{"compound": "Mg4Pt3Sb4", "space_group": "P-43m", "method": "r2SCAN", "width of the photon-energy interval showing hyperbolic behaviour [eV]": 0.00, "C*": 21, "lightness in CIE L*a*b* colour space": 57, "color coordinate a*": 21, "CIELAB b*": -1, "minimum plasma energy over polarizations [eV]": 3.32}
{"compound": "BaMg2Tl2", "space_group": "I4/mmm", "method": "r2SCAN", "width of the photon-energy interval showing hyperbolic behaviour [eV]": 0.00, "C*": 10, "lightness in CIE L*a*b* colour space": 81, "color coordinate a*": 0.00, "CIELAB b*": 10, "minimum plasma energy over polarizations [eV]": 4.27}
{"compound": "YThTe4Cl", "space_group": "I4mm", "method": "r2SCAN+rVV10", "width of the photon-energy interval showing hyperbolic behaviour [eV]": 1.11, "C*": 6, "lightness in CIE L*a*b* colour space": 67, "color coordinate a*": -6, "CIELAB b*": 0.00, "minimum plasma energy over polarizations [eV]": 0.16}
{"compound": "NbSbS2", "space_group": "P63/mmc", "method": "r2SCAN", "width of the photon-energy interval showing hyperbolic behaviour [eV]": 0.78, "C*": 4, "lightness in CIE L*a*b* colour space": 75, "color coordinate a*": 3, "CIELAB b*": 2, "minimum plasma energy over polarizations [eV]": 1.10}
{"compound": "LiMgIn5", "space_group": "P4/mmm", "method": "r2SCAN", "width of the photon-energy interval showing hyperbolic behaviour [eV]": 0.00, "C*": 2, "lightness in CIE L*a*b* colour space": 92, "color coordinate a*": 1, "CIELAB b*": -1, "minimum plasma energy over polarizations [eV]": 7.43}
{"compound": "Y2Ir2In", "space_group": "Immm", "method": "r2SCAN", "width of the photon-energy interval showing hyperbolic behaviour [eV]": 0.00, "C*": 7, "lightness in CIE L*a*b* colour space": 72, "color coordinate a*": 6, "CIELAB b*": -3, "minimum plasma energy over polarizations [eV]": 2.99}
{"compound": "CsCl-type LiHg", "method": "r2SCAN+rVV10", "width of the photon-energy interval showing hyperbolic behaviour [eV]": 0.00, "C*": 3, "lightness in CIE L*a*b* colour space": 90, "color coordinate a*": 1, "CIELAB b*": -3, "minimum plasma energy over polarizations [eV]": 8.53}
{"compound": "LiMgCdIn", "space_group": "I4/mmm", "method": "r2SCAN", "width of the photon-energy interval showing hyperbolic behaviour [eV]": 0.00, "C*": 6, "lightness in CIE L*a*b* colour space": 94, "color coordinate a*": 0.00, "CIELAB b*": 6, "minimum plasma energy over polarizations [eV]": 7.75}
{"compound": "Tl2Ta3S6", "space_group": "R32", "method": "r2SCAN+rVV10", "width of the photon-energy interval showing hyperbolic behaviour [eV]": 0.33, "C*": 10, "lightness in CIE L*a*b* colour space": 59, "color coordinate a*": 0.00, "CIELAB b*": -10, "minimum plasma energy over polarizations [eV]": 0.25}
{"compound": "Ag3O", "space_group": "P-31m", "method": "r2SCAN+rVV10", "width of the photon-energy interval showing hyperbolic behaviour [eV]": 0.00, "C*": 5, "lightness in CIE L*a*b* colour space": 69, "color coordinate a*": 0.00, "CIELAB b*": -5, "minimum plasma energy over polarizations [eV]": 1.73}
{"compound": "Ti3AlC2 (titanium aluminum carbide 312)", "space_group": "P63/mmc", "method": "r2SCAN", "width of the photon-energy interval showing hyperbolic behaviour [eV]": 0.00, "C*": 3, "lightness in CIE L*a*b* colour space": 74, "color coordinate a*": 2, "CIELAB b*": -3, "minimum plasma energy over polarizations [eV]": 1.70}
{"compound": "Sr2Bi", "space_group": "I4/mmm", "method": "r2SCAN+rVV10", "width of the photon-energy interval showing hyperbolic behaviour [eV]": 0.06, "C*": 12, "lightness in CIE L*a*b* colour space": 66, "color coordinate a*": -1, "CIELAB b*": -12, "fraction of incident solar radiation absorbed by a flat surface [%]": 66}
{"compound": "Na2BaCu3P3", "space_group": "P-6m2", "method": "r2SCAN+rVV10", "width of the photon-energy interval showing hyperbolic behaviour [eV]": 0.35, "C*": 15, "lightness in CIE L*a*b* colour space": 61, "color coordinate a*": 8, "CIELAB b*": 12, "minimum plasma energy over polarizations [eV]": 0.75}
{"compound": "SrPd", "space_group": "Pm-3m", "method": "r2SCAN", "width of the photon-energy interval showing hyperbolic behaviour [eV]": 0.00, "C*": 10, "lightness in CIE L*a*b* colour space": 82, "color coordinate a*": -3, "CIELAB b*": 10, "minimum plasma energy over polarizations [eV]": 3.27}
{"compound": "RhPtZn2", "space_group": "Fm-3m", "method": "r2SCAN", "width of the photon-energy interval showing hyperbolic behaviour [eV]": 0.00, "C*": 8, "lightness in CIE L*a*b* colour space": 79, "color coordinate a*": -2, "CIELAB b*": 8, "minimum plasma energy over polarizations [eV]": 6.03}
{"compound": "Sc2RhO2", "space_group": "I4/mmm", "method": "r2SCAN+rVV10", "width of the photon-energy interval showing hyperbolic behaviour [eV]": 1.07, "C*": 2, "lightness in CIE L*a*b* colour space": 56, "color coordinate a*": 1, "CIELAB b*": -1, "minimum plasma energy over polarizations [eV]": 1.67}